Computed values

We ran transition-state theory on r2SCAN+rVV10 on the reaction HfI4 → HfI3* + I* at a full inhibitor layer of ethanol (bound by EtOH → C2H5O* + ½ H2; 5.7 per nm²) on bare (0001) face of ruthenium (in-plane cell area 1.57 nm², pressure of the gas 10 Pa) (remark: not checked against measurements; an inhibitor lifts off the surface, over an unknown barrier; from a constrained structure, not a true saddle; includes a rearrangement of the surface; other bonds change too; the inhibitors move aside, over an unknown barrier; the top may be a constrained point on the way into the layer; with estimated vibrations) and found that its log10 of the frequency factor for reaction of the adsorbed molecule in s⁻¹ at 250 °C is 12.7.
When HfCl4 adsorbed on a full inhibitor layer of (dimethylamino)trimethylsilane (bound by SiMe3(NMe2) → SiC5H14N* + ½ H2; 2.0 per nm²) on bare (100) face of copper (1.01 nm² surface unit cell) is calculated with transition-state theory on optB88-vdW//r2SCAN+rVV10 (remark: not checked against measurements; it binds more strongly between the inhibitors; rates may be too high at low temperature; with estimated vibrations), the log10 of the molecular desorption rate constant in s⁻¹ at 250 °C is 7.7 and the log10 of the molecular desorption rate constant in s⁻¹ at 350 °C is 9.1.
When the reaction CoCp2 → Co(C5H5)* + C5H5* (CoCp2 = bis(cyclopentadienyl)cobalt) at a full inhibitor layer of acetic acid (bound by AcOH → C2H3O2* + ½ H2; 6.8 per nm²) on bare Co(0001) (1.47 nm² cell) is calculated with optB88-vdW//r2SCAN+rVV10 (remark: not checked against measurements; a structure isn't fully relaxed; a surface atom is drawn up, over an unknown barrier; from a constrained structure, not a true saddle; its electronic state is in doubt), the energy barrier with respect to the adsorbed state is 4.09 eV.
We ran transition-state theory on HSE06-D3(BJ)//r2SCAN+rVV10 on the reaction Ru(EtCp)* + H2 → RuH* + EtCpH on amorphous WO3 with 4.1 OH per nm² (a model of tungsten's native oxide), carrying the product of O-H* + Ru(EtCp)(NC4H4) → O-Ru(EtCp)* + pyrrole (in-plane cell area 1.46 nm², pressure of the gas 10 Pa) (remark: not checked against measurements; a structure isn't fully relaxed; one patch of a glass that a learned potential made; the reference surface relaxed to a lower form; with estimated vibrations) and found that its Arrhenius activation energy for product desorption into the gas phase at 250 °C is 3.19 eV and its 250 °C desorption rate constant of the gaseous product, as log10(k/s⁻¹) is -11.8.
When the reaction RuCpEt(CO)2 → Ru(C5H5)(CO)2* + Et* (RuCpEt(CO)2 = dicarbonyl(cyclopentadienyl)(ethyl)ruthenium) at a full inhibitor layer of acetic acid (bound by AcOH → C2H3O2* + ½ H2; 5.6 per nm²) on pristine (100) surface of TiN (1.78 nm² surface unit cell) is calculated with r2SCAN+rVV10 (remark: an unconfirmed saddle), the transition-state Ru–C distance (reacting atoms) is 3.27 Å and the transition-state C–Ti distance (reacting atoms) is 3.91 Å.
We ran transition-state theory on rev-vdW-DF2//r2SCAN+rVV10 on trimethylindium adsorbed on a full inhibitor layer of (dimethylamino)trimethylsilane (bound by SiMe3(NMe2) + H* → SiC3H9* + C2H7N; 2.5 per nm²), less one molecule per cell, on amorphous HfO2 with 6.7 OH per nm² (1.19 nm² cell) (remark: not checked against measurements; one patch of a glass that a learned potential made; with estimated vibrations) and found that its Arrhenius activation energy of molecular desorption at 250 °C is 0.90 eV, its log10 of the molecular desorption rate constant in s⁻¹ at 150 °C is 9.2, its log10 of the molecular desorption rate constant in s⁻¹ at 250 °C is 11.3 and its log10 of the molecular desorption rate constant in s⁻¹ at 350 °C is 12.7.
When MoCl5 adsorbed on a full inhibitor layer of phenol (bound by phenol + OH* → C6H5O* + H2O; 4.1 per nm²) on a-SiO2 (4.1 OH/nm²) (in-plane cell area 1.45 nm², pressure of the gas 10 Pa) is calculated with transition-state theory on HSE06-D3(BJ)//r2SCAN+rVV10 (remark: not checked against measurements; one patch of a glass that a learned potential made; the slab has a lower form; with estimated vibrations), the log10 of the equilibrium fractional coverage by the intact molecule at 400 °C, ignoring reactions is -7.7.
We ran transition-state theory on r2SCAN+rVV10 on the reaction Ge-H* + Ru(EtCp)2 → Ge-Ru(EtCp)* + EtCpH (Ru(EtCp)2 = bis(ethylcyclopentadienyl)ruthenium) on Si0.5Ge0.5(100) with Si-OH and Ge-H on every dimer, zigzagging between the two sides of the row (in-plane cell area 1.22 nm², pressure of the gas 10 Pa) (remark: this method missed its lab check on sticking probabilities; a lower path may exist; crowded by its periodic images; one random arrangement of the alloy) and found that its Arrhenius E_a of the reaction from the adsorbed state at 250 °C is 2.14 eV, its log10 of the frequency factor for reaction of the adsorbed molecule in s⁻¹ at 250 °C is 12.7, its decadic logarithm of the rate coefficient in s⁻¹ for reaction out of the adsorbed state at 250 °C is -7.9, its log10 of the back-reaction rate constant in s⁻¹ at 250 °C is 1.8 and its base-10 logarithm of the reactive sticking coefficient, 250 °C is -16.9.
We ran transition-state theory on rev-vdW-DF2//r2SCAN+rVV10 on the reaction MoOCl4 → MoOCl3* + Cl* at a full inhibitor layer of aniline (bound by aniline → C6H6N* + ½ H2; 2.7 per nm²) on bare (110) face of tungsten (in-plane cell area 1.48 nm², pressure of the gas 10 Pa) (remark: not checked against measurements; with estimated vibrations) and found that its log10 of the site-normalised net rate (s⁻¹) at 250 °C, parallel reactions not considered is -12.5, its log10 of the site-normalised net rate (s⁻¹) at 400 °C, parallel reactions not considered is -6.8 and its log10 of the site-normalised net rate (s⁻¹) at 550 °C, parallel reactions not considered is -3.1.
When the reaction Si3H8 → SiH(SiH3)2* + H* (with one of the surface's OH pulled off it and onto the Si in the product's settled form, so that the unit has no bond to the surface) on a-Al2O3 (7.2 OH/nm²) (1.11 nm² surface unit cell) is calculated with rev-vdW-DF2//r2SCAN+rVV10 (remark: r2SCAN+rVV10 missed its lab check on barriers; a higher saddle may lie on the way; includes a surface proton's move; one patch of a glass that a learned potential made; the slab has a lower form), the energy barrier with respect to the adsorbed state is 1.45 eV.
When the reaction Ru(cymene)* + H2 → Ru(H2)* + cymene on amorphous MoO3 with 4.1 OH per nm² (a model of molybdenum's native oxide), carrying the product of Ru(cymene)(chd) → Ru(cymene)* + chd (in-plane cell area 1.46 nm², pressure of the gas 10 Pa) is calculated with transition-state theory on HSE06-D3(BJ)//r2SCAN+rVV10 (remark: not checked against measurements; a lower path may exist; from a constrained structure, not a true saddle; includes a rearrangement of the surface; one patch of a glass that a learned potential made; the precursor's own reaction is doubtful; with estimated vibrations), the Arrhenius E_a of the reaction from the adsorbed state at 250 °C is 1.39 eV and the decadic logarithm of the rate coefficient in s⁻¹ for reaction out of the adsorbed state at 250 °C is 0.9.
We ran optB88-vdW//r2SCAN+rVV10 on the reaction Ru(tmm)(CO)3 → C7H5O3Ru* + H* (by C-H scission, on the surface's metal atoms; Ru(tmm)(CO)3 = tricarbonyl(trimethylenemethane)ruthenium) on (2×1) oxygen-covered Mo(110) surface (½ ML in threefold sites) (1.12 nm² surface unit cell) (remark: not checked against measurements) and found that its reaction energy to the adsorbed products, relative to the separated reactants is -0.80 eV.
When the reaction O-[C6H11]* + HfCl4 → O-HfCl3* + [C6H11]Cl* at a full inhibitor layer of 3-hexyne (bound by hexyne + H* → C6H11*; 2.8 per nm²), less one molecule per cell, on OH-terminated wz-CoO(0001), 5.7 bridge-bonded OH per nm², a model for cobalt's native oxide (in-plane cell area 1.40 nm², pressure of the gas 10 Pa) is calculated with transition-state theory on r2SCAN+rVV10 (remark: not checked against measurements; an unconfirmed saddle; other bonds change too; the product can fall back, so it assumes a further step that takes 1 s; with estimated vibrations), the log10 of the site-normalised net rate (s⁻¹) at 150 °C, parallel reactions not considered is -22.9, the log10 of the site-normalised net rate (s⁻¹) at 250 °C, parallel reactions not considered is -16.1 and the log10 of the site-normalised net rate (s⁻¹) at 350 °C, parallel reactions not considered is -11.9.
We ran transition-state theory on optB88-vdW//r2SCAN+rVV10 on the reaction MoO2(acac)2 → MoO2(acac)* + acac* (MoO2(acac)2 = bis(acetylacetonato)dioxomolybdenum) on bare (111) face of platinum (in-plane cell area 1.67 nm², pressure of the gas 10 Pa) (remark: r2SCAN+rVV10 missed its lab check on sticking probabilities; a lower path may exist; a structure isn't fully relaxed; its electronic state is in doubt; the product can fall back, so it assumes a further step that takes 1 s; the saddle covers only part of the step; with estimated vibrations) and found that its log10 of the site-normalised net rate (s⁻¹) at 150 °C, parallel reactions not considered is -1.1, its log10 of the site-normalised net rate (s⁻¹) at 250 °C, parallel reactions not considered is -1.8, its log10 of the site-normalised net rate (s⁻¹) at 350 °C, parallel reactions not considered is -4.3 and its log10 of the site-normalised net rate (s⁻¹) at 450 °C, parallel reactions not considered is -6.1.
When the reaction MoO2(acac)* + H2 → MoHO(OH)(acac)* on product state of O-H* + MoO2(acac)2 → O-MoO2(acac)* + Hacac on a-Ta2O5 at 4.7 OH nm⁻² (in-plane cell area 1.27 nm², pressure of the gas 10 Pa) is calculated with transition-state theory on rev-vdW-DF2//r2SCAN+rVV10 (remark: not checked against measurements; one patch of a glass that a learned potential made; the precursor's own reaction is doubtful; the product can fall back, so it assumes a further step that takes 1 s; the reference surface relaxed to a lower form; the slab has a lower form; with estimated vibrations), the log10 of the site-normalised net rate (s⁻¹) at 150 °C, parallel reactions not considered is -21.4, the log10 of the site-normalised net rate (s⁻¹) at 250 °C, parallel reactions not considered is -19.4, the log10 of the site-normalised net rate (s⁻¹) at 350 °C, parallel reactions not considered is -18.1 and the log10 of the site-normalised net rate (s⁻¹) at 450 °C, parallel reactions not considered is -17.2.
When the reaction Ru(dmpd)* + H2 → RuH* + Hdmpd on amorphous Si3N4 with 4.3 NH2 and 4.3 NH per nm², carrying the product of N-H* + Ru(dmpd)2 → N-Ru(dmpd)* + Hdmpd (1.16 nm² surface unit cell) is calculated with HSE06-D3(BJ)//r2SCAN+rVV10 (remark: not checked against measurements; its edge-sharing tetrahedra may be unusually reactive; one patch of a glass that a learned potential made; the precursor's own reaction is doubtful; the slab has a lower form), the reaction energy to the adsorbed products, relative to the separated reactants is 0.34 eV, the reaction energy to the fully separated products, referenced to the separated reactants is 2.24 eV and the gaseous product desorption energy is 1.90 eV.
When the reaction Mo(C6H6)* + H2 → MoH(C6H6·H)* on AlN(0001), with NH2 on three in four of the top Al atoms and NH3 on the rest, carrying the product of Mo(C6H6)2 → Mo(C6H6)* + C6H6 (1.00 nm² surface unit cell) is calculated with rev-vdW-DF2//r2SCAN+rVV10 (remark: not checked against measurements; the polar slab has an unscreened field; the precursor's own reaction is doubtful), the reaction energy to the adsorbed products, relative to the separated reactants is -0.35 eV.
We ran optB88-vdW//r2SCAN+rVV10 on the reaction Ru(acac)2(CO)2 → Ru(acac)2(CO)* + CO (Ru(acac)2(CO)2 = bis(acetylacetonato)dicarbonylruthenium) on hydroxylated (-111) surface of monoclinic ZrO2, with 4.5 bridging OH groups per nm² (1.33 nm² surface unit cell) (remark: not checked against measurements) and found that its reaction energy to the adsorbed products, relative to the separated reactants is -0.81 eV, its reaction energy to the fully separated products, referenced to the separated reactants is -0.20 eV, its ΔE, separated reactants → separated products, annealed surface is -0.47 eV and its gaseous product desorption energy is 0.61 eV.
We ran HSE06-D3(BJ)//r2SCAN+rVV10 on the reaction [C6H6N]* + MoCl5 → Cl* + [C6H6N]MoCl4 at a full inhibitor layer of aniline (bound by aniline + OH* → C6H6N* + H2O; 4.9 per nm²), less one molecule per cell, on hydroxylated wurtzite ZnO(0001) (5.6 bridging OH/nm²) (1.44 nm² surface unit cell) (remark: not checked against measurements; from a constrained structure, not a true saddle; its electronic state is in doubt; the adsorbed precursor is ionized, so this holds only at about one per cell; the polar slab has an unscreened field; the reference layer relaxed to a lower form) and found that its energy barrier with respect to the adsorbed state is 1.06 eV.
We ran transition-state theory on r2SCAN+rVV10 on the reaction Ru(EtCp)2 → Ru(EtCp)* + EtCp* (Ru(EtCp)2 = bis(ethylcyclopentadienyl)ruthenium) at a full inhibitor layer of aniline (bound by aniline → C6H6N* + ½ H2; 3.0 per nm²) on bare Rh(111) (0.99 nm² cell, gas at 10 Pa) (remark: not checked against measurements; a product has no bond to the surface, and might desorb; an unconfirmed saddle; crowded by its periodic images; r2SCAN+rVV10's magnetism here may be an artefact; the inhibitors move aside, over an unknown barrier; the product can fall back, so it assumes a further step that takes 1 s; with estimated vibrations) and found that its log10 of the site-normalised net rate (s⁻¹) at 150 °C, parallel reactions not considered is -35.0, its log10 of the site-normalised net rate (s⁻¹) at 250 °C, parallel reactions not considered is -29.3 and its log10 of the site-normalised net rate (s⁻¹) at 350 °C, parallel reactions not considered is -26.7.
We ran transition-state theory on optB88-vdW//r2SCAN+rVV10 on the reaction HfCp(NMe2)3 → C11H22HfN3* + H* (by C-H scission; HfCp(NMe2)3 = (cyclopentadienyl)tris(dimethylamido)hafnium) on bare WC(0001), ending in W (0.88 nm² cell, gas at 10 Pa) (remark: r2SCAN+rVV10 missed its lab check on sticking probabilities; crowded by its periodic images) and found that its Arrhenius E_a of the reaction from the adsorbed state at 250 °C is 0.47 eV, its decadic logarithm of the rate coefficient in s⁻¹ for reaction out of the adsorbed state at 250 °C is 8.5, its log10 of the back-reaction rate constant in s⁻¹ at 250 °C is -4.2 and its base-10 logarithm of the reactive sticking coefficient, 250 °C is 0.0.
We ran r2SCAN+rVV10 on the reaction MoOCl4 → MoCl4* + O* on NH2/H-terminated Si(100)-(2×1) (one of each per dimer, all NH2 on the same side of the dimer row) (1.18 nm² surface unit cell) and found that its O-Si distance at the transition state (a bond that the reaction forms, shorter of two) is 1.85 Å, its O-Si distance at the transition state (a bond that the reaction forms, longer of two) is 2.96 Å, its interatomic Si–Si distance at the TS for a bond that breaks is 2.83 Å, its lower limit on the imaginary-mode wavenumber at the TS is 77 cm⁻¹ and its zero-point correction to the activation energy measured from the separated reactants is -0.02 eV.
We ran transition-state theory on optB88-vdW//r2SCAN+rVV10 on the reaction Ru(dmpd)* + H2 → RuH* + Hdmpd on Cu2O(100) with 5.6 bridging OH per nm² (a model of copper's native oxide), carrying the product of O-H* + Ru(dmpd)2 → O-Ru(dmpd)* + Hdmpd (in-plane cell area 1.43 nm², pressure of the gas 10 Pa) (remark: not checked against measurements; a spin crossing wasn't calculated; the precursor's own reaction is doubtful; the reference surface relaxed to a lower form) and found that its log10 of the back-reaction rate constant in s⁻¹ at 250 °C is 11.5.
When the reaction Mo(CO)6 → Mo(CO)5* + CO* on clean CoSi2(111) terminated by a Si-Co-Si trilayer (in-plane cell area 1.10 nm², pressure of the gas 10 Pa) is calculated with transition-state theory on optB88-vdW//r2SCAN+rVV10 (remark: r2SCAN+rVV10 missed its lab check on sticking probabilities; a higher saddle may lie on the way; a lower, reacted state exists; includes a rearrangement of the surface; other bonds change too; the adsorbed molecule has a nearly broken bond; the product can fall back, so it assumes a further step that takes 1 s), the log10 of the site-normalised net rate (s⁻¹) at 150 °C, parallel reactions not considered is -4.3, the log10 of the site-normalised net rate (s⁻¹) at 250 °C, parallel reactions not considered is -6.5, the log10 of the site-normalised net rate (s⁻¹) at 350 °C, parallel reactions not considered is -8.0 and the log10 of the site-normalised net rate (s⁻¹) at 450 °C, parallel reactions not considered is -9.1.